RPBE run on orthorhombic ordered NbAs0.5P0.5 in No. 44 (remark: doubtful) finished: density of states within about 0.2 eV of the Fermi level = 0.171 states/eV per atom, mean Fermi velocity = 3.130 10⁵ m/s
PBE run on B2 AlNi in No. 221, lead on the aluminum site, substitution level 1/16 (remark: doubtful: it includes the strain energy of another functional's geometry) finished: substitution energy = 3.5 eV
HSE03 run on ordered Zr0.5Ti0.5Te1.5Se0.5, freestanding sheet (remark: doubtful: the k-points may have missed a band edge, or a crossing of bands) finished: calculated band gap = 0.2 eV
WC run on monoclinic Ga3Al3As2P4 in No. 8 (remark: doubtful) finished: electron effective mass = 0.34 electron masses
PET-OMAD-S (machine-learned potential) run on trigonal Ga2NP(11-20) slab in No. 156, thickness t = 3.5 Å finished: surface energy = 0.4 J/m²
r2SCAN+rVV10 run on monoclinic ordered W0.5Mo0.5Se2 in No. 12 (remark: doubtful: it includes the strain energy of another functional's geometry) finished: formation energy = -0.7 eV per atom
PBE run on GaAl2N3 in P3m1, neutral Al vacancy (site 1 of 4), 48-atom cell finished: mean outward shift of the defect site's first shell of neighbours = 0.225 Å, largest shift of a host atom = 0.227 Å
PBEsol run on rhombohedral ordered Sn0.25Ge0.75 in No. 160, (0001) biaxial strain ε = +0.5% (a {111} plane of the underlying cubic structure) finished: lattice constant a = 4.191 Å, lattice constant c = 20.45 Å
PBEsol run on B20 CoSi in P213, (001) surface, 4.4 Å film finished: work function = 4.7 eV; vs lab value: CoSi (P213): work function = 4.87 eV (polycrystal)
PBE run on anatase TiO2(110) slab in No. 141, thickness t = 6.7 Å finished: ionization energy = 6.5 eV; vs lab value: TiO2 (anatase, I41/amd): ionisation energy = 7.3 eV (valence band maximum relative to vacuum)
SevenNet-0 (machine-learned potential) run on tetragonal AlGaCoRu in No. 99 finished: lowest optical phonon at the zone centre (negative if imaginary) = 109.7 cm⁻¹
PBE run on Ti2GeSi3 in C2, Zr substituting for Ti (next to 3 Ge and 7 Si), 1 in 12 finished: lattice constant a = 4.899 Å, lattice constant b = 8.409 Å, lattice constant c = 4.974 Å, mean distance from the doped site to its 10 nearest neighbours = 2.775 Å, change in volume per atom = 1.477 %
PET-OMat-S (machine-learned potential) run on tetragonal Al3Ag2Ni in No. 123 finished: shear modulus (Hill average) = 25.22 GPa, Young's modulus (Hill average) = 69.92 GPa, elastic constant C11 = 146.4 GPa, elastic constant C12 = 96.02 GPa, elastic constant C13 = 90.52 GPa, elastic constant C33 = 103.4 GPa
PBEsol run on monoclinic MoVGe4(010) slab in No. 11, thickness t = 6.9 Å finished: work function = 4.6 eV
PBE run on orthorhombic ordered PbHf0.5Ti0.5O3 in No. 38 finished: volume = 14 Å³ per atom
PBE run on niccolite (NiAs), neutral vacant nickel site, As-rich limit, 32-atom supercell (remark: doubtful: it includes the strain energy of another functional's geometry) finished: formation energy = 0.0 eV
HSE03 run on Ge3Si3N8 in Cc, Ga substituting for Ge (site 1 of 3), 1 in 6 (remark: doubtful) finished: net spin moment of the cell = 0.000 μB, largest spin moment on one atom = 0.213 μB
LDA run on chalcopyrite CuBS2(110) slab, thickness t = 3.6 Å (remark: doubtful: it includes the strain energy of another functional's geometry) finished: surface energy = 0.6 J/m²
PET-OMat-S (machine-learned potential) run on trigonal Mn3CdTe4 in No. 164 (remark: not the ground state) finished: bulk modulus = 37 GPa
r2SCAN+rVV10 run on trigonal Al2ScIn3N6 in No. 157, magnesium on the indium site, substitution level 1/9 finished: substitution energy = 0.0 eV
LDA run on monoclinic Sn2VS6 in No. 12, freestanding sheet, 2-layer-thick film finished: largest spin moment on one atom = 0.824 μB
PBE0@PBE run on zincblende GaN(110) slab, thickness t = 9.7 Å finished: ionization energy = 7.0 eV; vs lab value: GaN (P63mc): ionisation energy = 7.5 eV (p-type; sum of electron affinity and band gap)
optB88-vdW run on PdSe2 in Pa-3, Au substituting for Pd, 1 in 8 finished: density of states within about 0.4 eV of the Fermi level = 0.593 states/eV per atom
r2SCAN run on monoclinic Zn6S5Se in No. 8, neutral hydrogen at an interstitial site, supercell size: 24 atoms, reference: pure elements finished: formation energy = 2.7 eV
PBEsol run on ZnO, neutral zinc self-interstitial, 36-site supercell finished: largest shift of a host atom = 0.214 Å
PBE run on CoFe, (110) film, about 12 Å thick, with Ti for the outermost Fe finished: mean distance to the nearest neighbour = 2.433 Å, height between the outermost atoms = 10.53 Å, distance from a replaced site to the nearest atom of the rest of the film = 2.493 Å
LDA run on fluorite SrF2 in Fm-3m, (110) surface, 10.0 Å film finished: mean distance to the nearest neighbour = 2.405 Å, distance between the film's outermost nuclei = 7.989 Å, shortest distance between two atoms = 2.362 Å
HSE06 run on CdZnO2 in P-4m2, neutral Zn vacancy, 32-atom cell finished: calculated widest gap near the Fermi level = 1.180 eV, calculated gap between filled and empty levels = 0.000 eV, largest spin moment on one atom = 0.356 μB
PBEsol run on Si2N2O, film with its surfaces parallel to the (110) planes, around 9 Å in thickness finished: ionization energy = 6.7 eV
r2SCAN run on Ga2AlAs3 in Imm2, (010) surface, 18.1 Å film finished: electron affinity = 4.2 eV
PBEsol run on FeTaO4 in C2/m finished: magnetic moment = 0.8 μB per atom
PET-OMAD-S (machine-learned potential) run on CuAu-ordered Al0.5Ga0.5N in No. 115 finished: volume = 11 Å³ per atom